Calculated properties

When As on In's site in zinc-blende InP (F-43m) (charge +2, no free-carrier scattering) is calculated with r2SCAN + T-matrix and Boltzmann transport (remark: this method missed its lab check on dopants that give free carriers; the defect's scattering is probably a little low), the lattice thermal conductivity κ$_{L}$ (300 K, 1e17 defects/cm³) is 64.1 W/(m K), the 300 K lattice thermal conductivity at a defect density of 1E18 cm-3 is 63.1 W/(m K), the κ$_{ph}$ (T = 300 K, n$_{def}$ = 1 × 10¹⁹ cm⁻³) is 55.3 W/(m K), the lattice heat conductivity for 1 × 10²⁰ defects per cubic centimetre at room temperature is 32.5 W/(m K) and the κ$_{L}$ at room temperature with 1 × 10²¹ defects/cm³ is 15.1 W/(m K).
When magnesium incorporated on the silicon sublattice (Mg$_\text{Si}$) in 4H-carborundum (P6$_{3}$mc, no. 186) (4H polytype, quasicubic silicon site, -2 charge state, defect density 1 × 10²⁰ cm⁻³, without phonon-electron scattering, orientational average) is calculated with r2SCAN + T-matrix and Boltzmann transport (remark: this method missed its lab check on dopants that give free carriers; the defect's scattering is probably a little low), the κ$_{lat}$ at room temperature with boundary scattering (L = 20 nm) is 26.9 W/(m K), the κ$_{lat}$ at room temperature with boundary scattering (L = 100 nm) is 64.5 W/(m K) and the κ$_{lat}$ at room temperature with boundary scattering (L = 1000 nm) is 145 W/(m K).
When the Al vacancy in AlN (aluminium nitride) (direction-averaged, defect charge -3, carrier-phonon scattering not included) is calculated with HSE06 (partly with r2SCAN force constants) + T-matrix and Boltzmann transport (remark: the same calculation in r2SCAN missed its lab check on dopants that give free carriers; the defect's scattering is probably a little low; a lower structure may have been missed; this charge state may not be the stable one), the lattice thermal conductivity κ$_{L}$ (300 K, 1e17 defects/cm³) is 339 W/(m K), the 300 K lattice thermal conductivity at a defect density of 1E18 cm-3 is 331 W/(m K), the κ$_{ph}$ (T = 300 K, n$_{def}$ = 1 × 10¹⁹ cm⁻³) is 276 W/(m K), the lattice heat conductivity for 1 × 10²⁰ defects per cubic centimetre at room temperature is 136 W/(m K) and the κ$_{L}$ at room temperature with 1 × 10²¹ defects/cm³ is 42.7 W/(m K).
We ran PBEsol (partly with r2SCAN force constants) + T-matrix and Boltzmann transport on cadmium at a substitutional site (Cd$_\text{C}$) in diamond (carbon) (-2 charge state, 1 × 10²⁰ defects per cm³, excluding phonon scattering by free carriers) (remark: the same calculation in r2SCAN missed its lab check on dopants that give free carriers; from a small supercell, whose images affect the defect strongly) and found that its lattice thermal conductivity κ$_{L}$ at room temperature in the mass-only approximation for defect scattering is 536 W/(m K) and its κ$_{L}$ (300 K, defect IFC perturbation only) is 826 W/(m K).
When In-site Er in ZnInGaO4 (zinc indium gallium oxide) (R3m, no. 160) (ordered model, neutral, 1e20 defects/cm³) is calculated with HSE06 (partly with r2SCAN force constants) + T-matrix and Boltzmann transport (remark: the same calculation in r2SCAN missed its lab check; the real, disordered material conducts heat much less well), the in-plane (⊥ c) lattice thermal conductivity at room temperature is 25.0 W/(m K) and the c-axis lattice thermal conductivity κ$_{L}$ at room temperature is 17.7 W/(m K).
We ran HSE06 (partly with r2SCAN force constants) + T-matrix and Boltzmann transport on beryllium incorporated on the aluminum sublattice (Be$_\text{Al}$) in α-aluminium oxide (defect charge +3, Be in a relaxed off-site position, scattering by free carriers excluded, 1e20 defects per cm³, mean over crystal directions) (remark: the same calculation in r2SCAN missed its lab check on dopants that give free carriers) and found that its lattice thermal conductivity κ$_{L}$ at room temperature in the mass-only approximation for defect scattering is 36.4 W/(m K).